Relaxed structures from a DFT study of atomic Cl adsorbed on Si-terminated Mo3Si(110) precovered with 8.9 Si per nm²

They can include metastable forms and reference structures, such as a clean host or a free molecule. Learned potentials proposed many of the starting structures, and made any amorphous part.

A slab (ClMo48Si36), relaxed in rev-vdW-DF2 with the first 32 atoms held:
85
Lattice="11.9807 0 0 -3.9936 11.2955 0 0 0 22.5" pbc="T T F"
Si 5.99 0 6
Si 9.984 1.412 6
Si 1.997 2.824 6
Si 5.99 4.236 6
Si -1.997 5.648 6
Si 1.997 7.06 6
Si 5.99 8.472 6
Si -1.997 9.884 6
Mo 0.499 0.706 6.865
Mo 3.494 0.706 6.865
Mo -0.499 3.53 6.865
Mo 8.486 3.53 6.865
Mo 4.493 6.354 6.865
Mo 7.488 6.354 6.865
Mo 0.499 9.178 6.865
Mo 3.494 9.178 6.865
Mo 7.987 0.706 7.729
Mo 5.99 2.118 7.729
Mo 3.994 3.53 7.729
Mo 1.997 4.942 7.729
Mo 0 6.354 7.729
Mo -1.997 7.766 7.729
Mo 7.987 9.178 7.729
Mo 5.99 10.589 7.729
Mo 1.498 2.118 8.594
Mo 10.483 2.118 8.594
Mo 6.489 4.942 8.594
Mo 9.485 4.942 8.594
Mo 2.496 7.766 8.594
Mo 5.491 7.766 8.594
Mo -1.498 10.589 8.594
Mo 1.498 10.589 8.594
Si 0.003 -0.001 9.439
Si 4.001 1.405 9.438
Si -0.011 4.237 9.45
Si 3.993 5.654 9.439
Si 7.979 7.058 9.444
Si -0.004 8.476 9.427
Si 3.991 9.879 9.439
Si 8.001 2.826 9.457
Mo 9.455 0.662 10.322
Mo 6.54 0.753 10.314
Mo 5.485 3.467 10.297
Mo 2.521 3.587 10.286
Mo 1.455 6.309 10.313
Mo -1.479 6.394 10.319
Mo -2.543 9.138 10.314
Mo 6.522 9.224 10.32
Mo 2.018 0.735 11.125
Mo 0.011 2.12 11.136
Mo 5.97 6.326 11.133
Mo 3.993 7.752 11.149
Mo 1.992 9.166 11.15
Mo -0.006 10.597 11.136
Mo 9.986 3.535 11.172
Mo 7.981 4.938 11.155
Mo 4.458 2.058 12.07
Mo 0.359 4.888 12.129
Mo 3.511 5.016 12.068
Mo 8.419 7.644 12.116
Mo -0.425 7.903 12.071
Mo 4.409 10.435 12.106
Mo 7.557 10.728 12.123
Mo 7.651 2.154 12.204
Si 6.032 0.114 12.713
Si 2.08 2.96 12.731
Si 5.892 4.106 12.75
Si 10.038 1.383 12.768
Si -1.985 5.721 12.797
Si 1.913 6.93 12.774
Si 6.086 8.57 12.782
Si -2.079 9.796 12.764
Si 0.919 0.939 13.639
Si 7.107 6.119 13.633
Si 4.671 6.614 13.65
Si 0.736 9.544 13.645
Si 3.358 0.42 13.652
Si -0.405 3.077 13.702
Si 8.425 4.007 13.719
Si 3.234 8.801 13.657
Si 8.131 0.654 14.182
Si -0.055 6.383 14.293
Si -2.08 7.8 14.29
Si 6.172 10.652 14.293
Cl 7.212 0.602 16.053

A slab (ClMo48Si36), relaxed in rev-vdW-DF2 with the first 32 atoms held:
85
Lattice="11.9807 0 0 -3.9936 11.2955 0 0 0 22.5" pbc="T T F"
Si 5.99 0 6
Si 9.984 1.412 6
Si 1.997 2.824 6
Si 5.99 4.236 6
Si -1.997 5.648 6
Si 1.997 7.06 6
Si 5.99 8.472 6
Si -1.997 9.884 6
Mo 0.499 0.706 6.865
Mo 3.494 0.706 6.865
Mo -0.499 3.53 6.865
Mo 8.486 3.53 6.865
Mo 4.493 6.354 6.865
Mo 7.488 6.354 6.865
Mo 0.499 9.178 6.865
Mo 3.494 9.178 6.865
Mo 7.987 0.706 7.729
Mo 5.99 2.118 7.729
Mo 3.994 3.53 7.729
Mo 1.997 4.942 7.729
Mo 0 6.354 7.729
Mo -1.997 7.766 7.729
Mo 7.987 9.178 7.729
Mo 5.99 10.589 7.729
Mo 1.498 2.118 8.594
Mo 10.483 2.118 8.594
Mo 6.489 4.942 8.594
Mo 9.485 4.942 8.594
Mo 2.496 7.766 8.594
Mo 5.491 7.766 8.594
Mo -1.498 10.589 8.594
Mo 1.498 10.589 8.594
Si 4.005 1.403 9.441
Si 3.983 5.655 9.435
Si 7.989 7.069 9.431
Si 0.002 8.48 9.436
Si 3.99 9.879 9.441
Si -3.989 11.292 9.439
Si 7.992 2.819 9.451
Si -0.009 4.238 9.456
Mo 9.458 0.662 10.324
Mo 6.547 0.77 10.338
Mo 5.466 3.474 10.282
Mo 2.512 3.586 10.29
Mo 1.455 6.306 10.319
Mo -1.48 6.398 10.319
Mo -2.55 9.123 10.331
Mo 6.535 9.219 10.316
Mo 2.016 0.734 11.122
Mo -0.003 2.104 11.143
Mo 9.982 3.526 11.146
Mo 7.98 4.946 11.099
Mo 5.984 6.328 11.087
Mo 0.001 10.603 11.147
Mo 4.007 7.755 11.154
Mo 2.004 9.18 11.176
Mo 4.476 2.055 12.064
Mo 0.348 4.874 12.141
Mo 3.52 5.026 12.069
Mo -0.432 7.902 12.069
Mo 4.411 10.469 12.091
Mo 7.55 10.717 12.126
Mo 7.622 2.244 12.182
Mo 8.399 7.595 12.167
Si 2.09 2.957 12.736
Si 5.882 4.177 12.705
Si 6.078 8.562 12.745
Si 6.081 0.148 12.787
Si 9.962 1.372 12.792
Si -1.988 5.694 12.785
Si 1.905 6.937 12.777
Si -2.093 9.783 12.759
Si 3.342 0.433 13.634
Si 0.916 0.915 13.635
Si 4.693 6.591 13.635
Si -0.392 3.032 13.699
Si 8.149 4.335 13.742
Si 3.338 8.743 13.674
Si 0.745 9.555 13.653
Si 7.065 6.558 14.174
Si 8.054 0.739 14.295
Si -0.036 6.383 14.293
Si -2.031 7.824 14.286
Si 6.061 10.601 14.299
Cl 7.193 7.113 16.212
